Computed values

ZrS2, sheet, +3% biaxial strain in its plane by HSE06@PBE -> ionization potential (IP) 7.42 eV
CrN2Ti in P-3m1, #164 by PBEsol -> magnetization M 0.55 μB/atom
AlCu2InTe4 in I-4, #82 by PBEsol -> directional harmonic mean hole mass ⟨1/mh*⟩⁻¹ 0.143 m0
Zr5TiN6 in Pmmm, -1% biaxial strain in the (001) plane by r2SCAN -> longest Zr–X distance (X = first-shell neighbor) 2.305 Å, strain along the (001) plane normal 0.674 %